Relaxed structures from a DFT study of one H2O molecule in amorphous GeS2

They can include metastable forms, forms that only their symmetry keeps from distorting, and reference structures, such as a clean host or a free molecule. Many lattices were held, and may come from another functional. Learned potentials proposed many of the starting structures, and made any amorphous part.

A cell of the film with one added H2O (34 Ge, 2 H, 1 O and 68 S atoms), relaxed in r2SCAN+rVV10:
105
Lattice="13.929 0.1517 0.3745 0.147 13.489 0.2666 0.3714 0.2651 14.7419" pbc="T T T"
S 8.293 0.529 0.305
Ge 8.758 6.364 0.514
Ge 6.324 1.33 0.708
S 1.386 10.901 0.942
S 12.017 2.191 1.003
S 3.114 2.848 1.027
S 10.036 7.871 1.558
S 4.703 5.866 1.74
Ge 2.667 6.772 1.81
S 13.161 8.46 2.143
S 8.316 5.063 2.284
S 1.044 0.796 2.635
Ge 0.917 9.5 2.602
S 1.279 5.258 2.678
Ge 12.775 1.113 2.806
S 5.991 1.884 2.849
S 11.819 12.675 2.808
S 11.853 5.091 2.857
Ge 9.99 6.278 3.126
S 2.802 8.474 3.238
Ge 13.374 6.609 3.355
S 7.17 8.874 3.374
S 4.854 11.76 4.164
S 8.14 12.455 4.234
S 10.697 9.856 4.256
S 6.011 7.527 4.413
Ge 6.184 13.548 4.355
S 3.088 3.065 4.479
S 0.428 10.656 4.465
Ge 6.809 10.712 4.584
Ge 12.238 11.419 4.59
Ge 1.36 1.687 4.659
S 11.983 1.866 4.78
S 9.62 6.78 5.267
S 13.473 3.076 5.493
S 13.317 7.245 5.49
Ge 11.319 8.195 5.58
S 5.796 1.09 6.069
S 2.117 13.374 6.095
S 5.372 4.839 6.202
Ge 3.364 3.922 6.513
S 11.677 12.46 6.508
Ge 6.198 8.093 6.603
S 7.192 10.069 6.696
Ge 3.793 0.582 6.914
S 1.852 5.532 6.867
S 4.077 8.592 7.172
S 9.606 3.985 7.849
S 11.305 8.667 7.755
S 7.424 6.881 8.043
Ge 11.658 10.835 8.017
S 3.15 2.372 8.112
Ge 3.058 6.906 8.17
S 4.488 12.169 8.187
Ge 6.045 5.153 8.334
S 8.478 0.461 8.967
S 13.791 10.895 8.973
S 6.345 3.102 9.194
S 12.041 0.812 9.322
Ge 8.504 2.657 9.28
S 12.7 4.494 9.375
S 1.472 7.959 9.373
S 4.309 5.738 9.572
S 10.229 11.036 9.671
Ge 13.808 12.907 9.694
Ge 10.539 4.676 9.756
Ge 3.204 11.81 9.96
S 1.645 13.472 10.302
S 9.978 6.752 10.367
Ge 10.345 13.141 10.423
S 1.693 4.548 10.46
Ge 2.605 9.466 10.576
O 6.986 5.721 10.93
S 4.604 8.654 10.997
S 9.618 3.171 11.138
H 7.877 6.092 11.059
Ge 13.496 4.642 11.459
H 6.875 5.041 11.612
S 7.531 10.114 11.641
S 4.535 12.345 11.691
S 3.782 2.252 12.126
Ge 5.385 10.343 12.213
S 13.12 6.666 12.336
S 12.831 2.693 12.358
Ge 2.694 4.177 12.395
Ge 10.912 6.875 12.407
S 1.418 10.055 12.399
S 10.529 13.168 12.568
S 4.293 5.611 12.949
S 10.689 9.001 12.994
Ge 8.231 12.938 13.417
Ge 8.536 9.444 13.539
S 10.188 5.306 13.812
S 1.116 4.402 13.973
S 1.397 0.624 14.076
Ge 3.463 1.533 14.199
Ge 14.028 2.594 14.245
S 7.43 7.609 14.222
Ge 2.676 9.719 14.232
S 6.796 3.612 14.427
S 4.891 10.072 14.368
S 2.18 7.595 14.578
Ge 4.859 4.593 14.866
S 8.614 11.105 14.929
S 5.242 13.617 15.001

A cell of the film (34 Ge and 68 S atoms), relaxed in r2SCAN+rVV10:
102
Lattice="13.929 0.1517 0.3745 0.147 13.489 0.2666 0.3714 0.2651 14.7419" pbc="T T T"
S 8.29 0.447 0.305
Ge 8.746 6.292 0.504
Ge 6.332 1.278 0.701
S 1.328 10.811 0.915
S 12.048 2.123 0.994
S 3.125 2.806 0.994
S 10.048 7.793 1.532
S 4.71 5.798 1.716
Ge 2.668 6.686 1.794
S 13.164 8.365 2.162
S 8.311 5.005 2.29
S 1.09 0.721 2.629
Ge 0.92 9.42 2.598
S 1.297 5.182 2.706
Ge 12.818 1.041 2.793
S 6.005 1.844 2.845
S 11.856 12.603 2.806
S 11.857 5.011 2.875
Ge 9.998 6.212 3.112
S 2.825 8.41 3.194
Ge 13.383 6.522 3.379
S 7.208 8.828 3.358
S 4.886 11.719 4.123
S 8.174 12.421 4.202
S 10.714 9.792 4.265
Ge 6.216 13.505 4.339
S 6.027 7.506 4.401
S 3.139 2.977 4.484
S 0.452 10.571 4.466
Ge 6.842 10.679 4.547
Ge 12.264 11.346 4.593
Ge 1.405 1.602 4.658
S 12.032 1.783 4.775
S 9.618 6.719 5.253
S 13.519 2.995 5.49
S 13.316 7.165 5.514
Ge 11.319 8.123 5.59
S 5.84 0.98 6.091
S 2.154 13.298 6.108
S 5.474 4.681 6.176
Ge 3.428 3.831 6.517
S 11.721 12.389 6.514
Ge 6.215 8.094 6.584
S 7.208 10.065 6.672
S 1.936 5.472 6.812
Ge 3.827 0.502 6.93
S 4.084 8.577 7.129
S 9.574 3.856 7.842
S 11.271 8.588 7.766
S 7.43 6.887 8.043
Ge 11.597 10.761 8.022
S 3.238 2.306 8.135
Ge 3.075 6.89 8.13
Ge 6.07 5.141 8.271
S 4.495 12.113 8.253
S 8.326 0.424 9.037
S 13.673 10.803 9.093
S 11.941 0.738 9.301
S 12.717 4.445 9.319
S 1.453 7.913 9.305
Ge 8.493 2.608 9.354
S 4.339 5.728 9.525
S 6.43 3.389 9.596
S 10.064 10.989 9.573
Ge 10.555 4.571 9.726
Ge 13.708 12.84 9.734
Ge 3.135 11.774 9.977
S 1.569 13.443 10.273
S 1.703 4.541 10.443
S 9.825 6.573 10.354
Ge 10.242 13.065 10.403
Ge 2.542 9.419 10.556
S 4.554 8.635 10.963
S 9.769 3.005 11.126
Ge 13.497 4.588 11.413
S 7.466 10.063 11.646
S 4.421 12.291 11.749
S 3.753 2.197 12.099
Ge 5.324 10.298 12.222
S 12.884 2.614 12.315
S 13.039 6.592 12.284
Ge 2.698 4.141 12.378
Ge 10.815 6.753 12.353
S 1.351 9.944 12.391
S 10.489 13.029 12.542
S 4.32 5.555 12.915
S 10.625 8.892 12.923
Ge 8.201 12.85 13.428
Ge 8.497 9.363 13.526
S 10.151 5.211 13.817
S 1.112 4.361 13.949
S 1.411 0.564 14.08
Ge 3.473 1.479 14.179
Ge 14.051 2.536 14.223
S 7.399 7.542 14.246
Ge 2.625 9.621 14.219
S 6.814 3.536 14.393
S 4.84 9.972 14.367
S 2.151 7.492 14.569
Ge 4.888 4.531 14.827
S 8.601 11.018 14.924
S 5.243 13.565 15.002

A cell of the film with one added H2O (34 Ge, 2 H, 1 O and 68 S atoms), relaxed in r2SCAN+rVV10:
105
Lattice="14.9965 0.2922 0.1177 0.3114 13.8391 -0.1146 0.1406 -0.1104 13.7035" pbc="T T T"
S 12.615 10.307 0.149
S 1.592 9.71 0.438
Ge 11.68 5.145 0.518
Ge 2.03 2.224 0.635
S 3.328 4.055 0.735
S 8.217 1.704 0.984
S 6.266 5.323 1.101
Ge 12.185 12.227 1.113
S 3.078 0.3 1.194
S 9.563 5.183 1.152
Ge 10.062 0.592 1.513
S 0.094 2.548 1.57
Ge 14.881 5.111 1.566
Ge 9.226 3.288 2.225
S 5.195 8.719 2.152
S 10.262 12.366 2.256
S 14.03 12.647 2.301
Ge 4.835 4.183 2.427
S 12.845 5.319 2.425
Ge 6.164 6.807 2.771
S 6.253 12.107 2.824
S 10.996 2.112 2.863
S 1.347 5.689 2.895
S 14.07 8.909 2.858
S 8.559 9.154 3.114
S 5.166 2.108 3.171
Ge 6.501 9.982 3.431
Ge 13.975 10.961 3.771
S 8.063 7.317 3.893
S 8.125 4.11 3.96
S 4.758 5.674 4.096
Ge 15.17 7.458 4.169
Ge 6.804 2.463 4.613
S 7.987 0.585 4.785
S 0.739 11.358 4.793
S 12.05 11.182 4.864
Ge 6.673 12.914 4.873
S 1.903 7.95 5.203
S 11.978 7.428 5.301
S 6.037 9.894 5.631
S 13.746 6.519 5.669
S 4.745 13.619 5.758
S 7.5 11.259 6.113
S 1.353 1.169 6.184
Ge 0.914 9.658 6.197
Ge 12.205 9.458 6.261
S 6.009 3.299 6.524
S 12.851 2.452 6.587
S 9.503 3.006 6.701
S 2.59 4.471 6.681
S 10.316 9.915 7.368
S 14.05 9.532 7.532
S 2.469 10.464 7.535
Ge 14.586 1.52 7.673
Ge 2.226 2.544 7.746
S 9.407 6.302 7.746
Ge 7.629 2.543 7.827
Ge 5.081 0.104 7.987
Ge 11.146 2.279 7.988
S 14.415 13.237 8.032
S 4.469 7.303 8.176
S 7.281 0.388 8.309
Ge 2.883 5.732 8.516
S 10.537 0.261 8.651
Ge 9.844 8.251 8.754
Ge 2.833 8.667 8.819
S 1.192 7.175 8.895
S 3.953 1.724 8.979
S 0.462 2.549 9.111
S 5.156 12.029 9.105
Ge 12.762 13.505 9.541
S 11.353 3.864 9.642
Ge 9.364 4.989 9.55
S 7.848 8.73 9.62
S 7.6 3.639 9.752
S 11.576 8.028 10.132
Ge 14.896 11.181 10.145
S 3.004 4.332 10.163
S 12.531 11.487 10.351
S 3.207 9.763 10.718
S 8.683 12.166 10.66
S 13.11 1.386 10.847
Ge 6.473 12.342 10.895
H 3.491 12.114 11.046
Ge 8.205 10.073 11.356
S 9.062 5.784 11.61
S 14.884 8.956 11.615
Ge 11.109 2.331 11.692
Ge 10.48 7.464 11.971
O 3.244 12.394 11.961
S 5.685 0.431 12.059
S 2.126 1.703 12.113
H 2.191 12.256 12.078
Ge 2.08 8.52 12.206
S 6.189 10.548 12.192
S 15.28 12.496 12.24
Ge 2.147 4.888 12.401
S 3.408 6.833 12.413
Ge 3.597 0.208 12.721
S 12.687 3.529 12.913
S 9.429 9.189 12.95
Ge 14.868 10.57 13.238
S 15.089 6.068 13.35
S 11.922 13.816 13.445
S 11.998 7.151 13.518

A cell of the film with one added H2O (34 Ge, 2 H, 1 O and 68 S atoms), relaxed in r2SCAN+rVV10:
105
Lattice="14.9965 0.2922 0.1177 0.3114 13.8391 -0.1146 0.1406 -0.1104 13.7035" pbc="T T T"
H 13.645 1.798 0.275
O 14.257 1.036 0.449
Ge 11.817 5.185 0.435
S 12.453 10.244 0.427
Ge 1.174 1.297 0.549
S 3.432 3.759 0.453
S 1.459 9.843 0.67
S 6.409 5.65 0.76
S 8.298 1.887 0.906
S 2.701 13.474 1.008
S 9.744 5.378 1.148
Ge 12.095 12.22 1.32
Ge 0.149 4.661 1.458
Ge 10.046 0.691 1.572
Ge 4.923 4.48 1.947
S 5.19 8.975 1.967
S 0.588 2.616 2.237
Ge 9.309 3.456 2.158
S 13.086 5.455 2.249
S 14.039 12.643 2.375
Ge 6.214 7.073 2.492
S 10.247 12.564 2.538
S 1.554 5.932 2.626
S 6.092 12.335 2.743
S 11.059 2.255 2.819
S 5.17 2.411 2.797
S 14.1 8.902 2.944
S 8.546 9.433 2.906
Ge 6.476 10.223 3.282
S 8.086 7.569 3.647
S 4.771 5.858 3.695
S 8.139 4.306 3.837
Ge 14.069 10.955 3.844
Ge 0.321 7.166 4.006
Ge 6.714 2.692 4.371
S 7.86 0.798 4.587
Ge 6.583 13.103 4.79
S 12.143 11.116 4.92
S 0.847 11.278 4.886
S 12.115 7.251 5.266
S 2.002 7.87 5.275
S 6.099 10.051 5.493
S 13.92 6.395 5.575
S 4.69 13.723 5.8
S 7.544 11.447 5.939
Ge 12.277 9.306 6.212
S 1.379 1.32 6.287
Ge 0.976 9.553 6.284
S 5.974 3.41 6.357
S 12.905 2.485 6.642
S 9.532 3.023 6.589
S 10.308 9.785 7.146
S 2.815 4.556 7.2
S 14.089 9.365 7.548
Ge 7.598 2.586 7.643
S 9.369 6.266 7.661
S 2.495 10.355 7.671
Ge 14.608 1.569 7.785
Ge 11.118 2.269 7.935
Ge 5.108 0.06 8.033
Ge 2.275 2.517 7.955
S 14.481 13.255 8.099
S 7.308 0.45 8.184
S 10.524 0.238 8.558
Ge 9.822 8.23 8.633
S 4.555 7.353 8.769
Ge 3.019 5.751 9.072
S 5.329 11.982 9.063
S 3.934 1.589 9.154
Ge 2.828 8.718 9.163
S 0.466 2.558 9.27
S 1.262 7.119 9.326
Ge 9.307 4.975 9.47
S 7.882 8.804 9.52
Ge 12.71 13.438 9.49
S 7.526 3.657 9.598
S 11.29 3.827 9.624
S 11.591 7.978 9.948
Ge 14.754 11.059 10.241
S 12.373 11.412 10.224
S 3.326 4.283 10.723
S 8.635 12.25 10.84
S 13.03 1.295 10.86
S 2.979 10.061 10.94
Ge 6.378 12.407 11.061
Ge 8.211 10.108 11.308
S 9.052 5.787 11.526
Ge 11.035 2.263 11.642
Ge 10.528 7.436 11.809
S 14.843 8.869 11.891
S 6.158 10.391 12.083
S 1.87 1.577 12.21
S 5.347 0.274 12.302
S 15.065 12.358 12.261
Ge 3.345 13.282 12.293
Ge 2.03 8.73 12.445
Ge 2.718 5.145 12.715
S 3.594 7.18 12.824
S 9.507 9.136 12.838
S 12.674 3.369 12.97
S 0.506 4.975 12.964
S 12.274 7.014 13.098
H 14.267 0.259 13.425
Ge 14.684 10.554 13.435
S 11.766 13.662 13.489

A cell of the film with one added H2O (34 Ge, 2 H, 1 O and 68 S atoms), relaxed in r2SCAN+rVV10:
105
Lattice="14.9965 0.2922 0.1177 0.3114 13.8391 -0.1146 0.1406 -0.1104 13.7035" pbc="T T T"
H 6.49 8.719 -0.017
S 11.952 0.358 0.233
H 7.986 8.479 0.244
O 7.12 8.034 0.261
Ge 11.625 5.304 0.373
S 3.258 3.659 0.475
Ge 1.669 1.712 0.55
S 12.591 10.448 0.569
S 6.107 5.477 0.744
S 1.57 10.08 0.67
S 8.541 1.917 0.914
S 9.572 5.53 1.146
S 2.795 0.059 1.305
Ge 14.901 4.906 1.5
Ge 12.404 12.447 1.466
Ge 10.388 0.944 1.712
S 14.97 2.707 1.901
Ge 4.782 4.318 2.08
Ge 9.272 3.599 2.195
S 12.925 5.596 2.185
S 4.793 8.925 2.22
Ge 5.989 7.026 2.385
S 14.381 12.691 2.507
S 1.438 5.639 2.644
S 10.528 12.795 2.621
S 5.103 2.252 2.837
S 5.961 12.287 2.795
S 14.279 8.876 2.916
S 8.29 9.397 2.932
S 11.062 2.599 3.051
Ge 6.233 10.168 3.382
S 7.841 7.506 3.588
S 4.616 5.766 3.724
S 7.957 4.342 3.815
Ge 14.329 10.919 3.865
Ge 0.349 7.048 4.006
Ge 6.663 2.636 4.385
S 7.827 0.756 4.582
Ge 6.53 13.081 4.81
S 12.388 11.154 4.902
S 1.093 11.135 4.966
S 12.131 7.315 5.223
S 2.048 7.665 5.309
S 13.877 6.351 5.55
S 5.979 10.063 5.613
S 4.65 13.741 5.816
S 7.482 11.425 5.963
Ge 12.403 9.343 6.187
S 1.327 1.385 6.283
S 5.895 3.398 6.34
Ge 1.089 9.387 6.334
S 12.864 2.583 6.637
S 9.461 3.084 6.558
S 10.417 9.878 7.053
S 2.821 4.57 7.26
Ge 7.545 2.66 7.642
S 9.296 6.364 7.566
S 14.17 9.303 7.579
S 2.594 10.202 7.73
Ge 14.552 1.643 7.782
Ge 11.061 2.354 7.909
Ge 5.078 0.111 8.036
Ge 2.233 2.533 7.972
S 14.438 13.332 8.107
S 7.271 0.528 8.199
S 10.492 0.306 8.496
Ge 9.885 8.309 8.503
S 4.62 7.257 8.93
S 5.319 12.029 9.064
S 3.865 1.583 9.179
Ge 3.044 5.691 9.168
S 0.422 2.609 9.28
Ge 2.901 8.641 9.289
Ge 9.247 5.106 9.405
S 7.967 8.969 9.395
S 1.31 7.072 9.487
Ge 12.658 13.539 9.493
S 7.453 3.801 9.559
S 11.206 3.93 9.585
S 11.664 7.94 9.784
S 12.382 11.511 10.243
Ge 14.784 11.252 10.325
S 8.652 12.448 10.736
S 12.927 1.424 10.838
S 3.312 4.215 10.826
S 3.087 10.014 11.031
Ge 6.402 12.521 11.013
Ge 8.328 10.29 11.152
S 8.989 6.002 11.437
Ge 10.889 2.354 11.589
Ge 10.577 7.552 11.666
S 14.877 8.962 11.987
S 6.289 10.475 12.014
S 1.763 1.331 12.129
S 5.347 0.365 12.258
S 15.031 12.574 12.32
Ge 2.044 8.768 12.543
Ge 3.439 13.224 12.523
S 9.809 9.451 12.581
Ge 2.548 5.128 12.722
S 0.352 4.98 12.891
S 12.45 3.445 12.991
S 3.49 7.113 13.016
S 12.204 7.14 13.086
Ge 14.771 10.732 13.44

A cell of the film with one added H2O (34 Ge, 2 H, 1 O and 68 S atoms), relaxed in r2SCAN+rVV10:
105
Lattice="14.9965 0.2922 0.1177 0.3114 13.8391 -0.1146 0.1406 -0.1104 13.7035" pbc="T T T"
O 8.817 12.738 0.134
S 12.08 14.024 0.131
Ge 11.619 5.178 0.394
S 3.3 3.597 0.452
H 7.902 12.752 0.455
Ge 1.723 1.591 0.558
S 12.473 10.315 0.593
S 1.485 9.906 0.71
S 6.169 5.498 0.797
S 8.437 1.868 0.98
S 9.592 5.459 1.213
S 3.203 13.799 1.176
Ge 14.905 4.76 1.512
Ge 12.278 12.312 1.514
Ge 10.234 0.788 1.747
S 15.03 2.562 1.923
S 4.977 8.866 2.027
Ge 4.781 4.305 2.058
Ge 9.258 3.52 2.24
S 12.929 5.429 2.205
Ge 5.992 6.951 2.524
S 14.296 12.527 2.497
S 1.409 5.534 2.659
S 6.055 12.234 2.699
S 5.102 2.25 2.842
S 8.384 9.263 2.814
S 10.533 12.728 2.829
S 14.163 8.725 2.936
S 11.016 2.455 3.049
Ge 6.361 10.112 3.258
S 7.891 7.444 3.637
S 4.57 5.719 3.753
S 7.97 4.299 3.882
Ge 14.212 10.775 3.876
Ge 0.267 6.914 4.016
Ge 6.655 2.605 4.411
S 7.818 0.718 4.57
Ge 6.548 13.017 4.75
S 12.277 10.992 4.933
S 0.97 11.006 4.978
S 12.053 7.142 5.249
S 1.955 7.553 5.323
S 6.023 9.986 5.476
S 13.813 6.202 5.571
S 4.639 13.632 5.735
S 7.505 11.353 5.887
Ge 12.3 9.175 6.213
S 1.288 1.221 6.284
S 5.871 3.294 6.384
Ge 0.974 9.264 6.351
S 12.833 2.423 6.647
S 9.44 2.943 6.585
S 10.307 9.697 7.083
S 2.731 4.442 7.239
S 9.266 6.176 7.611
S 14.068 9.162 7.606
Ge 7.524 2.512 7.662
S 2.486 10.091 7.731
Ge 14.516 1.472 7.79
Ge 11.039 2.202 7.931
Ge 5.352 13.813 7.858
Ge 2.187 2.393 7.958
S 14.392 13.172 8.124
S 7.236 0.364 8.158
S 10.457 0.161 8.529
Ge 9.791 8.136 8.552
S 4.52 7.152 8.888
S 5.245 11.875 8.973
S 3.865 1.468 9.128
Ge 2.956 5.577 9.14
S 0.393 2.438 9.287
Ge 2.802 8.53 9.286
Ge 9.225 4.922 9.452
S 1.221 6.95 9.491
S 7.853 8.716 9.452
Ge 12.623 13.388 9.527
S 7.447 3.593 9.608
S 11.196 3.768 9.611
S 11.567 7.843 9.85
S 12.34 11.366 10.287
Ge 14.746 11.113 10.389
S 8.606 12.172 10.581
S 3.263 4.104 10.794
S 12.905 1.267 10.874
Ge 6.357 12.324 10.909
S 3.002 9.905 11.027
Ge 8.223 10.051 11.198
S 8.99 5.771 11.502
Ge 10.872 2.209 11.627
Ge 10.502 7.403 11.736
S 14.79 8.863 12.004
S 6.198 10.37 12.042
S 1.81 1.222 12.136
S 5.395 0.215 12.158
S 14.976 12.441 12.385
Ge 1.964 8.662 12.547
Ge 3.484 13.112 12.508
Ge 2.517 5.025 12.695
S 9.589 9.19 12.71
S 0.33 4.824 12.897
H 8.888 12.687 12.867
S 12.43 3.306 13.024
S 3.439 7.015 12.963
S 12.189 7.007 13.094
Ge 14.675 10.607 13.508

A cell of the film with one added H2O (34 Ge, 2 H, 1 O and 68 S atoms), relaxed in r2SCAN+rVV10:
105
Lattice="14.6854 0.0583 -0.0755 0.0581 14.6414 -0.42 -0.0757 -0.42 13.9816" pbc="T T T"
Ge 13.534 11.623 -0.099
S 9.98 13.179 0.001
S 0.446 10.066 0.066
S 14.505 13.531 0.515
S 7.92 6.365 0.645
Ge 7.809 13.453 0.551
S 6.93 11.399 0.815
Ge 7.614 4.208 1.169
Ge 1.703 7.349 1.156
S 3.093 9.069 1.176
S 12.003 10.708 1.225
Ge 9.65 1.316 1.906
Ge 10.877 12.508 1.937
S 3.151 12.322 2.068
S 5.633 4.043 2.245
S 2.468 5.532 2.215
S 14.528 7.693 2.289
S 7.528 0.413 2.441
S 9.325 3.584 2.352
Ge 1.028 12.961 2.403
Ge 7.638 7.237 2.666
S 5.52 7.84 2.692
Ge 7.816 10.815 2.768
S 9.027 8.941 2.865
Ge 2.471 10.364 2.906
S 12.22 13.787 3.115
Ge 0.655 5.859 3.449
S 0.383 11.034 3.392
S 13.993 4.166 3.549
S 9.4 12.138 3.56
S 4.653 0.129 3.724
S 0.858 0.296 3.854
Ge 10.536 0.655 4.248
Ge 6.4 4.482 4.261
S 6.211 11.145 4.281
S 8.133 5.897 4.37
Ge 5.332 9.118 4.492
H 13.349 9.314 4.681
S 3.142 9.459 4.83
Ge 2.792 0.296 4.96
S 11.934 2.251 5.101
S 7.187 2.661 5.281
O 13.008 8.6 5.252
Ge 5.38 1.384 5.421
H 13.736 7.946 5.378
S 4.675 5.311 5.461
Ge 14.091 4.617 5.723
S 0.846 6.3 5.654
S 3.369 2.24 5.942
S 2.534 13.394 6.104
S 12.038 11.325 6.189
S 9.848 -0.008 6.404
S 12.122 5.311 6.444
S 6.307 8.502 6.389
S 10.178 8.123 6.56
S 0.156 2.74 6.838
Ge 5.913 6.373 6.938
S 6.144 0.015 7.021
Ge 11.561 1.239 7.012
Ge 12.051 9.277 7.09
Ge 4.439 13.493 7.277
S 13.378 -0.041 7.491
S 7.901 5.497 7.519
S 8.612 11.146 7.468
S 4.964 11.326 7.564
Ge 12.572 12.73 7.871
S 13.635 8.063 8.141
Ge 9.215 9.167 8.266
S 3.121 10.848 8.327
Ge 12.061 4.541 8.532
S 14.431 11.632 8.514
S 11.054 2.584 8.781
Ge 0.721 3.386 8.892
S 2.632 4.514 8.949
S 5.079 6.467 9.029
Ge 9.048 12.379 9.268
S 11.022 13.449 9.312
S 11.141 9.746 9.379
S 7.364 13.81 9.442
S 3.999 14.145 9.401
Ge 7.257 6.299 9.474
S 10.764 6.034 9.612
S 13.92 4.826 9.73
Ge 12.197 7.741 9.808
S 7.963 8.385 9.902
S 1.005 1.46 9.972
S 5.561 2.577 10.105
Ge 3.451 12.132 10.164
S 1.087 9.187 10.58
Ge 3.593 3.484 10.684
Ge 0.148 11.259 10.753
S 7.963 5.195 11.248
S 5.128 11.068 11.192
S 8.725 11.305 11.201
Ge 6.829 12.504 11.191
S 1.979 2.231 11.612
S 1.745 12.562 11.574
S 12.89 11.578 11.75
Ge 6.303 3.825 11.794
S 12.718 7.661 11.955
S 4.364 4.81 12.324
Ge 0.153 8.266 12.341
S 6.587 13.918 12.861
S 1.266 6.432 12.982
S 7.27 2.537 13.32

A cell of the film with one added H2O (34 Ge, 2 H, 1 O and 68 S atoms), relaxed in r2SCAN+rVV10:
105
Lattice="14.6854 0.0583 -0.0755 0.0581 14.6414 -0.42 -0.0757 -0.42 13.9816" pbc="T T T"
Ge 13.637 11.702 -0.218
S 0.428 10.04 -0.01
S 9.696 14.225 0.178
Ge 7.638 13.401 0.518
S 14.636 13.545 0.531
S 8.168 6.071 0.605
S 7.549 11.152 0.563
S 11.663 11.025 0.679
S 3.209 8.922 0.94
Ge 7.511 3.97 1.025
Ge 1.687 7.285 1.081
S 3.431 12.274 1.836
S 9.352 3.086 1.935
S 2.459 5.454 2.11
Ge 9.074 0.915 2.318
S 5.67 3.931 2.289
Ge 1.327 12.895 2.293
S 14.689 7.764 2.407
Ge 7.848 7.022 2.597
S 5.739 7.661 2.572
Ge 2.739 10.287 2.64
Ge 8.129 10.607 2.631
Ge 11.467 12.087 2.567
S 7.047 0.078 2.666
S 9.298 8.714 2.738
S 12.373 14.022 3.043
S 0.7 10.978 3.237
Ge 0.779 5.877 3.52
S 9.5 12.103 3.554
S 13.97 4.297 3.651
S 1.024 0.204 3.79
O 12.55 11.105 3.799
S 6.408 11.028 3.963
H 12.72 10.116 4.07
S 4.726 14.235 4.082
Ge 10.553 0.568 4.26
Ge 6.525 4.389 4.281
S 8.372 5.648 4.273
Ge 5.525 9.014 4.324
S 3.362 9.415 4.597
H 12.461 11.549 4.705
S 11.64 2.36 5.036
Ge 2.713 0.375 5.216
S 7.247 2.495 5.226
S 3.392 2.503 5.527
S 4.871 5.332 5.468
S 13.357 8.78 5.464
Ge 5.339 1.408 5.65
S 1.244 6.118 5.693
Ge 14.256 4.7 5.828
S 9.691 -0.063 6.24
S 6.391 8.576 6.306
S 11.424 11.714 6.409
S 9.899 8.32 6.49
S 12.38 5.478 6.728
Ge 11.831 9.464 6.74
S 2.198 14.166 6.772
S 0.187 2.746 6.891
Ge 6.094 6.45 6.942
Ge 11.314 1.293 6.984
S 4.779 11.69 7.28
S 8.084 5.604 7.503
S 13.159 0.136 7.555
S 5.872 0.613 7.649
Ge 4.254 13.849 7.632
S 8.493 11.11 7.983
Ge 12.438 12.869 8.002
S 3.083 10.938 8.158
S 14.433 11.903 8.437
S 10.491 2.634 8.535
Ge 9.445 9.152 8.484
Ge 11.882 4.383 8.623
Ge 0.642 3.361 8.98
S 5.279 6.601 9.023
S 2.234 4.941 9.149
S 11.641 9.49 9.07
Ge 7.457 6.309 9.51
Ge 9.123 12.426 9.629
S 11.008 13.614 9.55
S 10.738 5.903 9.704
Ge 12.709 7.229 9.754
S 7.414 13.846 9.766
S 4.022 13.996 9.856
S 1.484 1.545 9.974
S 5.117 2.823 10.095
S 13.564 4.103 10.07
S 8.335 8.262 10.184
Ge 3.521 11.848 10.174
S 0.618 8.971 10.363
Ge 0.08 11.138 10.61
Ge 3.322 3.935 10.829
S 5.325 10.728 10.881
S 7.989 4.932 11.17
Ge 6.763 12.37 11.313
S 8.793 11.417 11.612
S 1.829 12.081 11.625
Ge 6.097 3.943 11.737
S 12.927 11.707 11.687
S 1.849 2.519 11.755
S 12.437 7.727 12.053
S 4.359 5.234 12.343
Ge 14.54 8.245 12.267
S 1.081 6.384 12.946
S 6.011 13.547 13.04
S 6.821 2.415 13.208

A cell of the film with one added H2O (34 Ge, 2 H, 1 O and 68 S atoms), relaxed in r2SCAN+rVV10:
105
Lattice="14.6854 0.0583 -0.0755 0.0581 14.6414 -0.42 -0.0757 -0.42 13.9816" pbc="T T T"
Ge 13.54 11.796 -0.197
S 0.304 10.119 0.059
S 7.491 11.196 0.494
Ge 7.53 13.402 0.543
S 9.756 14.152 0.451
S 8.017 6.082 0.557
S 14.514 13.616 0.632
S 11.668 11.026 0.823
Ge 7.378 3.998 0.989
Ge 1.537 7.287 1.133
S 2.996 8.987 1.121
S 9.259 3.068 1.837
Ge 10.843 12.691 1.955
S 2.344 5.421 2.061
S 3.164 12.264 2.075
S 5.568 3.897 2.281
Ge 7.681 7.043 2.541
S 5.556 7.635 2.526
S 14.573 7.719 2.505
Ge 1.065 12.913 2.478
S 6.896 0.114 2.637
Ge 8.925 1.014 2.551
Ge 7.974 10.637 2.613
S 9.118 8.74 2.695
Ge 2.424 10.286 2.851
S 12.177 14.055 3.042
S 0.376 11.013 3.436
Ge 0.721 5.813 3.545
S 9.425 12.064 3.53
S 13.906 4.245 3.714
S 6.183 11.049 3.837
S 0.833 0.244 3.957
S 4.597 14.266 4.087
S 8.293 5.654 4.184
Ge 6.459 4.395 4.252
Ge 5.352 9.015 4.268
Ge 10.483 0.624 4.432
S 3.208 9.38 4.74
S 11.499 2.445 5.17
S 7.18 2.481 5.176
Ge 2.601 0.408 5.287
S 4.843 5.33 5.482
Ge 5.251 1.427 5.642
S 3.311 2.535 5.569
S 1.308 5.988 5.687
Ge 14.246 4.667 5.884
S 6.473 8.587 6.119
S 11.807 11.622 6.158
S 13.942 8.583 6.254
S 9.68 -0.093 6.387
S 10.216 8.304 6.431
S 12.376 5.451 6.782
Ge 12.17 9.466 6.838
Ge 6.115 6.506 6.879
S 2.176 14.177 6.854
S 0.155 2.731 6.984
Ge 11.289 1.311 7.116
S 4.794 11.718 7.349
S 8.108 5.675 7.432
S 13.173 0.174 7.524
S 5.842 0.657 7.63
Ge 4.251 13.879 7.667
S 8.615 11.111 7.759
Ge 12.501 12.826 7.849
S 3.098 10.976 8.234
Ge 9.569 9.169 8.344
S 14.529 12.037 8.495
S 10.492 2.634 8.69
Ge 11.866 4.415 8.703
S 5.298 6.689 8.951
Ge 0.601 3.41 9.055
S 2.163 5.024 9.169
S 11.628 9.623 9.161
Ge 7.48 6.387 9.441
Ge 9.175 12.391 9.45
S 11.041 13.579 9.385
S 7.455 13.815 9.592
S 10.702 5.965 9.716
Ge 12.661 7.347 9.777
S 4.057 14.054 9.897
S 8.351 8.358 10.031
S 1.476 1.616 10.06
S 5.073 2.948 10.054
S 13.541 4.157 10.158
Ge 3.511 11.922 10.237
S 0.515 9.057 10.416
Ge 0.058 11.242 10.655
Ge 3.288 4.042 10.831
S 5.339 10.825 10.969
S 7.996 4.998 11.099
Ge 6.864 12.422 11.215
S 8.862 11.434 11.478
Ge 6.072 4.092 11.672
S 12.905 11.881 11.707
S 1.844 12.108 11.709
S 1.864 2.621 11.82
S 12.351 7.802 12.102
H 6.465 8.77 12.212
S 4.343 5.384 12.29
Ge 14.442 8.329 12.318
O 6.454 8.066 12.878
S 6.242 13.765 12.899
S 1.007 6.47 12.971
S 6.71 2.51 13.136
H 5.553 8.09 13.233
